compound & system & theory & remark & result \\
\hline
adsorbed layer of N atoms on Si-terminated NbSi$_2$(10$\bar{1}$2) & surface cell area 1.53 nm² & rev-vdW-DF2 & not checked against measurements; the surface itself rearranges & average formation energy per adsorbate with respect to N$_2$ gas, 2.0 adsorbates/nm² -1.20 eV; average formation energy per adsorbate with respect to N$_2$ gas, 3.9 adsorbates/nm² -1.11 eV; average formation energy per adsorbate with respect to N$_2$ gas, 5.9 adsorbates/nm² -1.03 eV; average formation energy per adsorbate with respect to N$_2$ gas, 11.7 adsorbates/nm² -0.83 eV \\
Br-adatom-covered hexagonal MoSi$_2$(10$\bar{1}$1) (Si-terminated) & surface cell area 1.07 nm² & optB88-vdW//rev-vdW-DF2 & not checked against measurements & average formation energy per adsorbate with respect to Br$_2$ gas, 0.9 adsorbates/nm² -1.90 eV; average formation energy per adsorbate with respect to Br$_2$ gas, 2.8 adsorbates/nm² -1.76 eV; average formation energy per adsorbate with respect to Br$_2$ gas, 3.7 adsorbates/nm² -1.71 eV \\
adlayer of atomic Si on Si-terminated PtSi(011) (axes b < a < c) & surface cell area 1.58 nm² & RPBE//rev-vdW-DF2 & not checked against measurements; lies above a mixture of thinner and denser layers in rev-vdW-DF2 & average formation energy per adsorbate with respect to SiH$_4$ and H$_2$ gases, 2.5 adsorbates/nm² 0.14 eV; average formation energy per adsorbate with respect to SiH$_4$ and H$_2$ gases, 5.1 adsorbates/nm² 0.16 eV \\
adlayer of acac on Ni/Si-terminated NiSi(010) (axes b < a < c) & 1.73 nm² cell, acac: acetylacetonate & optB88-vdW//rev-vdW-DF2 & not checked against measurements; a forced packing, past saturation & Ē_f per adsorbate (θ = 4.0 nm⁻², zero of energy: CH$_4$(g), H$_2$O(g), H$_2$(g)) 3.78 eV; Ē_f per adsorbate (θ = 4.6 nm⁻², zero of energy: CH$_4$(g), H$_2$O(g), H$_2$(g)) 4.16 eV \\
an adlayer of Me-amd on Si-terminated MnP-type RhSi(011) (axes b < a < c) & 1.58 nm² cell, Me-amd: N,N'-dimethylacetamidinate & RPBE//rev-vdW-DF2 & not checked against measurements; a forced packing, past saturation & Ē_f per adsorbate (θ = 5.1 nm⁻², zero of energy: CH$_4$(g), NH$_3$(g), H$_2$(g)) 6.67 eV \\
an adlayer of SiH on Si-terminated Mo3Si(110) & 1.35 nm² cell & r2SCAN+rVV10//rev-vdW-DF2 & not checked against measurements; at best metastable in rev-vdW-DF2 & average formation energy per adsorbate with respect to SiH$_4$ and H$_2$ gases, 14.8 adsorbates/nm² -0.11 eV \\
an adlayer of atomic O on Si-terminated tetragonal WSi2(112) & 1.24 nm² cell & RPBE//rev-vdW-DF2 & not checked against measurements & average formation energy per adsorbate with respect to O$_2$ gas, 0.8 adsorbates/nm² -2.92 eV \\
adsorbed Al(CH$_3$) on the (111) surface of copper & surface cell area 0.9 nm² & r2SCAN+rVV10//rev-vdW-DF2 & not checked against measurements; lies above a mixture of thinner and denser layers in rev-vdW-DF2 & average formation energy per adsorbed species at 3.3 per square nanometre, referred to solid aluminum and the gases CH$_4$ and H$_2$ -0.18 eV; average formation energy per adsorbed species at 11.1 per square nanometre, referred to solid aluminum and the gases CH$_4$ and H$_2$ 0.34 eV \\
an adlayer of EtCp on Rh(111) & 1.57 nm² cell & RPBE//rev-vdW-DF2 & not checked against measurements & average formation energy per adsorbate with respect to CH$_4$ and H$_2$ gases, 0.6 adsorbates/nm² 7.21 eV; average formation energy per adsorbate with respect to CH$_4$ and H$_2$ gases, 1.3 adsorbates/nm² 7.32 eV; average formation energy per adsorbate with respect to CH$_4$ and H$_2$ gases, 1.9 adsorbates/nm² 7.44 eV; average formation energy per adsorbate with respect to CH$_4$ and H$_2$ gases, 2.5 adsorbates/nm² 7.46 eV; average formation energy per adsorbate with respect to CH$_4$ and H$_2$ gases, 3.2 adsorbates/nm² 8.08 eV \\
an adlayer of CH on Si-terminated C54-TiSi2(111) & 1.36 nm² cell & RPBE//rev-vdW-DF2 & not checked against measurements; the surface itself rearranges; at best metastable in rev-vdW-DF2 & average formation energy per adsorbate with respect to CH$_4$ and H$_2$ gases, 12.5 adsorbates/nm² 2.11 eV \\
adlayer of dmpd on Ru(10-11) & 1.59 nm² cell, dmpd: 2,4-dimethylpentadienyl & rev-vdW-DF2 & not checked against measurements & average formation energy per adsorbate with respect to CH$_4$ and H$_2$ gases, 0.6 adsorbates/nm² 3.64 eV; average formation energy per adsorbate with respect to CH$_4$ and H$_2$ gases, 1.3 adsorbates/nm² 3.73 eV; average formation energy per adsorbate with respect to CH$_4$ and H$_2$ gases, 1.9 adsorbates/nm² 3.90 eV; average formation energy per adsorbate with respect to CH$_4$ and H$_2$ gases, 2.5 adsorbates/nm² 4.22 eV \\
an adlayer of atomic N on Co/Si-terminated CoSi(100) & 1.17 nm² cell & optB88-vdW//rev-vdW-DF2 & not checked against measurements; the surface itself rearranges; at best metastable in rev-vdW-DF2; may be far too high, as forms that rebuild the surface were set aside & average formation energy per adsorbate with respect to N$_2$ gas, 11.1 adsorbates/nm² -0.06 eV; average formation energy per adsorbate with respect to N$_2$ gas, 12.8 adsorbates/nm² -0.04 eV \\
overlayer of CH$_3$C on Al-terminated RuAl(100) & surface cell area 1.07 nm² & r2SCAN+rVV10//rev-vdW-DF2 & not checked against measurements & average formation energy per adsorbate with respect to CH$_4$ and H$_2$ gases, 7.4 adsorbates/nm² 3.02 eV; average formation energy per adsorbate with respect to CH$_4$ and H$_2$ gases, 8.4 adsorbates/nm² 3.04 eV \\
adlayer of dmap on Ni-terminated δ-Ni2Si(100) (axes b < a < c) & 1.05 nm² cell, dmap: 1-dimethylamino-2-propoxide & RPBE//rev-vdW-DF2 & not checked against measurements & adlayer formation energy per adsorbate at 1.0 nm⁻², from CH$_4$(g), H$_2$O(g), NH$_3$(g) and H$_2$(g) 5.15 eV; adlayer formation energy per adsorbate at 1.9 nm⁻², from CH$_4$(g), H$_2$O(g), NH$_3$(g) and H$_2$(g) 5.63 eV; adlayer formation energy per adsorbate at 2.9 nm⁻², from CH$_4$(g), H$_2$O(g), NH$_3$(g) and H$_2$(g) 6.00 eV; adlayer formation energy per adsorbate at 3.8 nm⁻², from CH$_4$(g), H$_2$O(g), NH$_3$(g) and H$_2$(g) 6.40 eV \\
cyclopentadienyl (Cp) adlayer on Al/Rh-terminated RhAl(110) & surface cell area 1.77 nm² & RPBE//rev-vdW-DF2 & not checked against measurements; a forced packing, past saturation & average formation energy per adsorbate with respect to CH$_4$ and H$_2$ gases, 4.5 adsorbates/nm² 7.52 eV \\
adsorbed layer of C atoms on Al-terminated Al$_3$Ti(110) & surface cell area 1.4 nm² & optB88-vdW//rev-vdW-DF2 & not checked against measurements; the surface itself rearranges; lies above a mixture of thinner and denser layers in rev-vdW-DF2; may be far too high, as forms that rebuild the surface were set aside & average formation energy per adsorbate with respect to CH$_4$ and H$_2$ gases, 8.6 adsorbates/nm² 1.66 eV \\
an adlayer of CN on Co(0001) & 0.85 nm² cell & optB88-vdW//rev-vdW-DF2 & not checked against measurements & Ē_f per adsorbate (θ = 1.2 nm⁻², zero of energy: CH$_4$(g), NH$_3$(g), H$_2$(g)) 1.87 eV; Ē_f per adsorbate (θ = 2.4 nm⁻², zero of energy: CH$_4$(g), NH$_3$(g), H$_2$(g)) 1.87 eV; Ē_f per adsorbate (θ = 3.5 nm⁻², zero of energy: CH$_4$(g), NH$_3$(g), H$_2$(g)) 1.89 eV; Ē_f per adsorbate (θ = 4.7 nm⁻², zero of energy: CH$_4$(g), NH$_3$(g), H$_2$(g)) 1.94 eV; Ē_f per adsorbate (θ = 8.2 nm⁻², zero of energy: CH$_4$(g), NH$_3$(g), H$_2$(g)) 2.30 eV; Ē_f per adsorbate (θ = 9.4 nm⁻², zero of energy: CH$_4$(g), NH$_3$(g), H$_2$(g)) 2.47 eV \\
an adlayer of atomic Br on Mo(321) & 1.11 nm² cell & r2SCAN+rVV10//rev-vdW-DF2 & a forced packing, past saturation & average formation energy per adsorbate with respect to Br$_2$ gas, 12.6 adsorbates/nm² -1.79 eV \\
adsorbed layer of F atoms on Si-terminated TaSi$_2$(10$\bar{1}$2) & surface cell area 1.53 nm² & RPBE//rev-vdW-DF2 & not checked against measurements; the surface itself rearranges; at best metastable in rev-vdW-DF2; lies above a mixture of thinner and denser layers in rev-vdW-DF2 & average formation energy per adsorbate with respect to F$_2$ gas, 13.8 adsorbates/nm² -3.51 eV \\
NH$_2$ adsorbed on Hf/N-terminated HfN(100) & surface cell area 1.03 nm² & rev-vdW-DF2 & not checked against measurements; the program warned about an electronic state & average formation energy per adsorbate with respect to NH$_3$ and H$_2$ gases, 1.0 adsorbates/nm² -1.13 eV; average formation energy per adsorbate with respect to NH$_3$ and H$_2$ gases, 7.8 adsorbates/nm² -1.26 eV; average formation energy per adsorbate with respect to NH$_3$ and H$_2$ gases, 9.7 adsorbates/nm² -1.20 eV; average formation energy per adsorbate with respect to NH$_3$ and H$_2$ gases, 11.7 adsorbates/nm² -1.08 eV \\
CN adsorbed on Si/Ti-terminated Ti$_5$Si$_3$(0001) & surface cell area 1.44 nm² & rev-vdW-DF2 & not checked against measurements; the surface itself rearranges; at best metastable in rev-vdW-DF2; lies above a mixture of thinner and denser layers in rev-vdW-DF2 & Ē_f per adsorbate (θ = 10.4 nm⁻², zero of energy: CH$_4$(g), NH$_3$(g), H$_2$(g)) 2.10 eV \\
atomic hydrogen adsorbed as a layer on Al/Co-terminated CoAl(110) & surface cell area 0.91 nm² & RPBE//rev-vdW-DF2 & not checked against measurements & average formation energy per adsorbate with respect to H$_2$ gas, 17.6 adsorbates/nm² -0.33 eV; average formation energy per adsorbate with respect to H$_2$ gas, 19.7 adsorbates/nm² -0.25 eV; average formation energy per adsorbate with respect to H$_2$ gas, 21.9 adsorbates/nm² -0.16 eV; average formation energy per adsorbate with respect to H$_2$ gas, 23.0 adsorbates/nm² -0.11 eV \\
adlayer of Me-amd on Sc/Si-terminated ScSi(010) (axes c < a < b) & 1.6 nm² cell, Me-amd: N,N'-dimethylacetamidinate & optB88-vdW//rev-vdW-DF2 & not checked against measurements; a forced packing, past saturation; the program warned about an electronic state; may be far too high, as forms that rebuild the surface were set aside & Ē_f per adsorbate (θ = 5.0 nm⁻², zero of energy: CH$_4$(g), NH$_3$(g), H$_2$(g)) 3.32 eV \\
CH$_3$C adlayer/β-Mo$_2$N(001) (Mo/N-terminated) & surface cell area 1.08 nm² & r2SCAN+rVV10//rev-vdW-DF2 & not checked against measurements; a forced packing, past saturation & average formation energy per adsorbate with respect to CH$_4$ and H$_2$ gases, 10.2 adsorbates/nm² 2.41 eV \\
overlayer of (CH$_3$)$_3$CN on Si-terminated Mo$_5$Si$_3$(110) & surface cell area 1.01 nm² & rev-vdW-DF2 & not checked against measurements; the surface itself rearranges; a forced packing, past saturation & Ē_f per adsorbate (θ = 5.0 nm⁻², zero of energy: CH$_4$(g), NH$_3$(g), H$_2$(g)) 3.07 eV \\
an adlayer of EtCp on Si-terminated CoSi2(111) & 1.49 nm² cell & rev-vdW-DF2 & not checked against measurements & average formation energy per adsorbate with respect to CH$_4$ and H$_2$ gases, 0.7 adsorbates/nm² 6.27 eV; average formation energy per adsorbate with respect to CH$_4$ and H$_2$ gases, 1.3 adsorbates/nm² 6.32 eV; average formation energy per adsorbate with respect to CH$_4$ and H$_2$ gases, 2.0 adsorbates/nm² 6.32 eV; average formation energy per adsorbate with respect to CH$_4$ and H$_2$ gases, 2.7 adsorbates/nm² 6.41 eV; average formation energy per adsorbate with respect to CH$_4$ and H$_2$ gases, 4.0 adsorbates/nm² 6.71 eV; average formation energy per adsorbate with respect to CH$_4$ and H$_2$ gases, 4.7 adsorbates/nm² 6.97 eV \\
an adlayer of SiH on Si-terminated NiSi2(111) & 1.15 nm² cell & r2SCAN+rVV10//rev-vdW-DF2 & not checked against measurements; the surface itself rearranges & average formation energy per adsorbate with respect to SiH$_4$ and H$_2$ gases, 7.8 adsorbates/nm² -0.40 eV \\
adsorbed CH$_3$C on the (111) surface of iridium & surface cell area 1.03 nm² & RPBE//rev-vdW-DF2 & - & average formation energy per adsorbate with respect to CH$_4$ and H$_2$ gases, 1.0 adsorbates/nm² 1.35 eV; average formation energy per adsorbate with respect to CH$_4$ and H$_2$ gases, 2.9 adsorbates/nm² 1.42 eV; average formation energy per adsorbate with respect to CH$_4$ and H$_2$ gases, 3.9 adsorbates/nm² 1.47 eV; average formation energy per adsorbate with respect to CH$_4$ and H$_2$ gases, 4.8 adsorbates/nm² 1.54 eV; average formation energy per adsorbate with respect to CH$_4$ and H$_2$ gases, 5.8 adsorbates/nm² 1.60 eV; average formation energy per adsorbate with respect to CH$_4$ and H$_2$ gases, 6.8 adsorbates/nm² 1.68 eV \\
adsorbed layer of I atoms on Al-terminated Al$_3$Ta(110) & surface cell area 1.4 nm² & optB88-vdW//rev-vdW-DF2 & not checked against measurements & average formation energy per adsorbate with respect to I2 gas, 0.7 adsorbates/nm² -1.81 eV; average formation energy per adsorbate with respect to I2 gas, 1.4 adsorbates/nm² -1.78 eV; average formation energy per adsorbate with respect to I2 gas, 2.9 adsorbates/nm² -1.74 eV; average formation energy per adsorbate with respect to I2 gas, 4.3 adsorbates/nm² -1.70 eV; average formation energy per adsorbate with respect to I2 gas, 5.0 adsorbates/nm² -1.59 eV; average formation energy per adsorbate with respect to I2 gas, 5.7 adsorbates/nm² -1.51 eV \\
adsorbed BH on the (110) surface of tungsten & surface cell area 1.14 nm² & rev-vdW-DF2 & lies above a mixture of thinner and denser layers in rev-vdW-DF2 & average formation energy per adsorbate with respect to BH$_3$ and H$_2$ gases, 2.6 adsorbates/nm² -2.07 eV; average formation energy per adsorbate with respect to BH$_3$ and H$_2$ gases, 10.5 adsorbates/nm² -2.02 eV \\
adlayer of atomic H on Al-terminated γ-TiAl(110) & surface cell area 1.37 nm² & r2SCAN+rVV10//rev-vdW-DF2 & not checked against measurements; the slab's lower magnetic state isn't used & average formation energy per adsorbate with respect to H$_2$ gas, 0.7 adsorbates/nm² -0.64 eV; average formation energy per adsorbate with respect to H$_2$ gas, 2.2 adsorbates/nm² -0.65 eV; average formation energy per adsorbate with respect to H$_2$ gas, 4.4 adsorbates/nm² -0.63 eV; average formation energy per adsorbate with respect to H$_2$ gas, 6.6 adsorbates/nm² -0.57 eV; average formation energy per adsorbate with respect to H$_2$ gas, 8.8 adsorbates/nm² -0.51 eV; average formation energy per adsorbate with respect to H$_2$ gas, 11.0 adsorbates/nm² -0.44 eV \\